Computed values

Formula  Space group  Method  Remark  Highest zone-center phonon [cm-1]
CuAl3As2Se2  P-4m2  DFT (PBEsol)  without LO-TO splitting  393
Cr2PtPdNi2  P4/mmm  DFT (PBEsol)  not the ground state; doubtful; without LO-TO splitting  308
ScRhNiSn  F-43m  PET-OMat-S (machine-learned potential)  without LO-TO splitting  231
Rb2K2MgP2  R-3m  r2SCAN meta-GGA  without LO-TO splitting  478